First-principles data

| crystal | space group | theory | remark | result |
|---|---|---|---|---|
| La-Mg-Ga compound La$_{4}$Mg$_{3}$Ga | P4/mmm | r2SCAN | - | avg. Bader vol. (La) 30.5 Å^3; avg. Bader vol. (Mg) 29.5 Å^3; avg. Bader vol. (Ga) 32.0 Å^3 |
| barium ytterbium ruthenium oxide Ba$_{4}$YbRu$_{3}$O$_{12}$ | Cm | r2SCAN | - | 5p-projected electron count per Ba site in the occupied bands 5.9; occupied Ba 5p band centre relative to the VBM -12.33 eV; 5d-projected electron count per Yb site in the occupied bands 1.3; occupied Yb 5d band centre relative to the VBM -3.94 eV; 4f-projected electron count per Yb site in the occupied bands 13.1; occupied Yb 4f band centre relative to the VBM -1.90 eV |
| Ca-Al compound Ca$_{6}$Al$_{7}$ | R$\bar{3}$m | r2SCAN | - | avg. Bader vol. (Ca) 19.0 Å^3; avg. Bader vol. (Al) 29.1 Å^3 |
| C$_{26}$H$_{38}$Cl$_{2}$N$_{2}$O$_{4}$Ru$_{2}$ | P$\bar{1}$ | HSE06 | - | theoretical energy gap 3.32 eV |
| Mg-Ir-Cu compound Mg$_{3}$Ir$_{2}$Cu | Cmmm | r2SCAN | metallic, and in good metals electrons carry most of the heat | Pugh ratio (K/G) 1.95; speed of longitudinal sound waves 4.70 km/s; transverse sound velocity 2.59 km/s; average acoustic velocity 2.89 km/s; Debye characteristic temperature 350 K; minimum lattice thermal conductivity κ$_{min}$ 0.91 W/(m·K) |
| C3H3AgN2O3S | P21/c | r2SCAN+rVV10 | - | bulk modulus B 35 GPa |
| Ca-Ag-Au compound CaAgAu$_{3}$ | Cmcm | r2SCAN | - | Ag–Ag nearest-neighbor distance 2.73 angstrom; Au–Au nearest-neighbor distance 2.75 angstrom; minimum calcium–gold bond distance d$_{min}$ 2.95 angstrom |
| strontium gallium aluminum telluride Sr$_{2}$GaAlTe$_{5}$ | Cmc2$_{1}$ | r2SCAN+rVV10 | - | electron DOS effective mass 0.48 m_0; electron effective density of states (Nc) at 300 K 8.4e+18 per cm³; splitting between the lowest and second-lowest conduction bands 0.23 eV; hole effective mass 0.76 m_0; m$_{dh}$* 1.1 m_0; valence band effective density of states N$_{v}$ at 300 K 3e+19 per cm³ |
| Cs2RbInF6 | Fm-3m | HSE06 | - | theoretical smallest direct band-gap energy E$_{g}$,dir 7.91 eV; theoretical band gap including spin-orbit coupling 7.55 eV |
| palladium tin arsenide Pd$_{3}$Sn$_{2}$As | Cmc2$_{1}$ | r2SCAN | - | palladium 4d density of states at the Fermi energy per eV per palladium atom 0.20; tin 5s density of states at the Fermi energy per eV per tin atom 0.090; tin 5p density of states at the Fermi energy per eV per tin atom 0.30; arsenic 4s density of states at the Fermi energy per eV per arsenic atom 0.034; arsenic 4p density of states at the Fermi energy per eV per arsenic atom 0.36 |
| uranium iron silicide U$_{2}$Fe$_{3}$Si$_{5}$ | Ibam | r2SCAN | - | theoretical energy gap 0.00 eV |
| Cs3SnF7 | P4/mbm | r2SCAN | - | avg. Bader vol. (Cs) 35.5 Å^3; avg. Bader vol. (Sn) 9.2 Å^3; avg. Bader vol. (F) 16.7 Å^3 |